We ran DFT (r2SCAN) on a Se interstitial defect (Se_i) in orthorhombic Sc4HfN5 [Immm] (remark: with one N atom pushed out of its site, with the framework broken) and found that its binding energy of one added Se atom is -6.55 eV.
We ran r²SCAN+rVV10 on a Se interstitial defect (Se_i) in monoclinic Hg2ZnTe3 [Cc] and found that its binding energy of one added Se atom is -1.06 eV, its volume that one added Se atom takes up is 26.5 Å³ and its change of the cell's net moment with one Se atom added is 0.00 μB.
When a Se interstitial defect (Se_i) in cubic MnCo10B3 [Fm-3m] is calculated with DFT (r2SCAN), the binding energy of one added Se atom is -0.72 eV, the volume that one added Se atom takes up is 8.5 Å³ and the change of the cell's net moment with one Se atom added is -1.5 μB.
When a Se interstitial defect (Se_i) in akimotoite (MgSiO3) [R-3] is calculated with DFT (r2SCAN), the binding energy of one added Se atom is -8.69 eV, the volume that one added Se atom takes up is 33.0 Å³ and the change of the cell's net moment with one Se atom added is 0.00 μB.
We ran DFT (r2SCAN) on a Se interstitial defect (Se_i) in triclinic Co13Ir2 [P-1] (remark: with the framework broken) and found that its binding energy of one added Se atom is -3.78 eV.
We ran DFT (r2SCAN) on a Se interstitial defect (Se_i) in Ti2InN MAX phase (remark: with one N atom pushed out of its site, with the framework broken) and found that its binding energy of one added Se atom is -3.91 eV.
When a Se interstitial defect (Se_i) in orthorhombic Co3Pt5 [Cmmm] is calculated with DFT (r2SCAN) (remark: with the framework broken), the binding energy of one added Se atom is -3.30 eV.